Calculated properties

According to DFT-r2SCAN, La₂Ce₃AcN₆ (C2/m, monoclinic) has an intraband plasma frequency of 2.18 eV, a Fermi velocity v_F (rms) of 2.34 ×10⁵ m/s, a resistivity–mean free path product (ρλ) of 30.1 ×10⁻¹⁶ Ω m², a minimum plasma frequency of 1.77 eV, a plasma frequency along the direction where it is highest of 2.51 eV and a ρ × λ (best axis) of 23.6 ×10⁻¹⁶ Ω m². According to DFT-r2SCAN, Cu2ZnSi (R3m) has an intraband plasma frequency of 6.64 eV, a Fermi velocity v_F (rms) of 9.60 ×10⁵ m/s, a resistivity–mean free path product (ρλ) of 11.2 ×10⁻¹⁶ Ω m², a minimum plasma frequency of 5.88 eV, a plasma frequency along the direction where it is highest of 6.99 eV and a ρ × λ (best axis) of 10.2 ×10⁻¹⁶ Ω m². At the r²SCAN+rVV10 level, La₈AsP₃Se₄ (R-3m, rhombohedral) shows an intraband plasma frequency of 3.78 eV, a Fermi velocity v_F (rms) of 6.25 ×10⁵ m/s, a resistivity–mean free path product (ρλ) of 22.6 ×10⁻¹⁶ Ω m², a minimum plasma frequency of 3.55 eV, a plasma frequency along the direction where it is highest of 3.90 eV and a ρ × λ (best axis) of 21.7 ×10⁻¹⁶ Ω m². At the DFT-r2SCAN level, Zr₃NbFe₈ (R3m, rhombohedral) shows an intraband plasma frequency of 3.28 eV, a Fermi velocity v_F (rms) of 2.99 ×10⁵ m/s, a resistivity–mean free path product (ρλ) of 14.5 ×10⁻¹⁶ Ω m², a minimum plasma frequency of 3.05 eV, a plasma frequency along the direction where it is highest of 3.39 eV and a ρ × λ (best axis) of 13.5 ×10⁻¹⁶ Ω m². At the DFT-r2SCAN level, Ta2Ru3Pd3 (Pmmm) shows an intraband plasma frequency of 4.87 eV, a Fermi velocity v_F (rms) of 4.75 ×10⁵ m/s, a resistivity–mean free path product (ρλ) of 11.0 ×10⁻¹⁶ Ω m², a minimum plasma frequency of 3.83 eV, a plasma frequency along the direction where it is highest of 5.61 eV and a ρ × λ (best axis) of 7.96 ×10⁻¹⁶ Ω m². According to r²SCAN+rVV10, CsBiCuTe₃ (P2₁/m, monoclinic) has an intraband plasma frequency of 1.70 eV, a Fermi velocity v_F (rms) of 2.91 ×10⁵ m/s, a resistivity–mean free path product (ρλ) of 54.0 ×10⁻¹⁶ Ω m², a minimum plasma frequency of 0.29 eV, a plasma frequency along the direction where it is highest of 2.30 eV and a ρ × λ (best axis) of 32.6 ×10⁻¹⁶ Ω m². At the DFT-r2SCAN level, La₈Rh₅Au (I-4, tetragonal) shows an intraband plasma frequency of 1.43 eV, a Fermi velocity v_F (rms) of 3.26 ×10⁵ m/s, a resistivity–mean free path product (ρλ) of 88.1 ×10⁻¹⁶ Ω m², a minimum plasma frequency of 1.31 eV, a plasma frequency along the direction where it is highest of 1.48 eV and a ρ × λ (best axis) of 84.9 ×10⁻¹⁶ Ω m². At the DFT-r2SCAN level, HfNi₅Sb (P4/mmm, tetragonal) shows an intraband plasma frequency of 2.30 eV, a Fermi velocity v_F (rms) of 2.40 ×10⁵ m/s, a resistivity–mean free path product (ρλ) of 25.6 ×10⁻¹⁶ Ω m², a minimum plasma frequency of 1.98 eV, a plasma frequency along the direction where it is highest of 2.45 eV and a ρ × λ (best axis) of 22.4 ×10⁻¹⁶ Ω m². At the DFT-r2SCAN level, CaY₈ (I4/mmm, tetragonal) shows an intraband plasma frequency of 1.67 eV, a Fermi velocity v_F (rms) of 1.92 ×10⁵ m/s, a resistivity–mean free path product (ρλ) of 36.7 ×10⁻¹⁶ Ω m², a minimum plasma frequency of 1.39 eV, a plasma frequency along the direction where it is highest of 2.13 eV and a ρ × λ (best axis) of 22.7 ×10⁻¹⁶ Ω m². According to DFT-r2SCAN, Ni₂₁Zn₂B₂₀ (I4/mmm, tetragonal) has an intraband plasma frequency of 1.95 eV, a Fermi velocity v_F (rms) of 2.15 ×10⁵ m/s, a resistivity–mean free path product (ρλ) of 30.2 ×10⁻¹⁶ Ω m², a minimum plasma frequency of 1.79 eV, a plasma frequency along the direction where it is highest of 2.03 eV and a ρ × λ (best axis) of 28.3 ×10⁻¹⁶ Ω m². At the DFT-r2SCAN level, Mg₂Rh₁₂As₇ (P-6, hexagonal) shows an intraband plasma frequency of 2.03 eV, a Fermi velocity v_F (rms) of 2.14 ×10⁵ m/s, a resistivity–mean free path product (ρλ) of 29.7 ×10⁻¹⁶ Ω m², a minimum plasma frequency of 1.55 eV, a plasma frequency along the direction where it is highest of 2.74 eV and a ρ × λ (best axis) of 16.6 ×10⁻¹⁶ Ω m². According to DFT-r2SCAN, La₂RhB₁₀ (Pbam, orthorhombic) has an intraband plasma frequency of 2.99 eV, a Fermi velocity v_F (rms) of 4.67 ×10⁵ m/s, a resistivity–mean free path product (ρλ) of 26.7 ×10⁻¹⁶ Ω m², a minimum plasma frequency of 2.69 eV, a plasma frequency along the direction where it is highest of 3.51 eV and a ρ × λ (best axis) of 20.7 ×10⁻¹⁶ Ω m². According to DFT-r2SCAN, Hf3Zr3CoGa2 (P-62m) has an intraband plasma frequency of 3.71 eV, a Fermi velocity v_F (rms) of 3.12 ×10⁵ m/s, a resistivity–mean free path product (ρλ) of 12.6 ×10⁻¹⁶ Ω m², a minimum plasma frequency of 2.31 eV, a plasma frequency along the direction where it is highest of 5.52 eV and a ρ × λ (best axis) of 6.59 ×10⁻¹⁶ Ω m². According to DFT-r2SCAN, Pd₃In₂Se₂ (R-3m, rhombohedral) has an intraband plasma frequency of 2.89 eV, a Fermi velocity v_F (rms) of 3.80 ×10⁵ m/s, a resistivity–mean free path product (ρλ) of 26.5 ×10⁻¹⁶ Ω m², a minimum plasma frequency of 2.74 eV, a plasma frequency along the direction where it is highest of 2.96 eV and a ρ × λ (best axis) of 26.0 ×10⁻¹⁶ Ω m². According to DFT-r2SCAN, Ti₂Co₂Pd (P4/mbm, tetragonal) has an intraband plasma frequency of 2.29 eV, a Fermi velocity v_F (rms) of 2.33 ×10⁵ m/s, a resistivity–mean free path product (ρλ) of 23.7 ×10⁻¹⁶ Ω m², a minimum plasma frequency of 2.27 eV, a plasma frequency along the direction where it is highest of 2.31 eV and a ρ × λ (best axis) of 23.2 ×10⁻¹⁶ Ω m². According to DFT-r2SCAN, SrAcPd₂ (Amm2, orthorhombic) has an intraband plasma frequency of 4.06 eV, a Fermi velocity v_F (rms) of 5.81 ×10⁵ m/s, a resistivity–mean free path product (ρλ) of 18.0 ×10⁻¹⁶ Ω m², a minimum plasma frequency of 3.70 eV, a plasma frequency along the direction where it is highest of 4.52 eV and a ρ × λ (best axis) of 15.0 ×10⁻¹⁶ Ω m².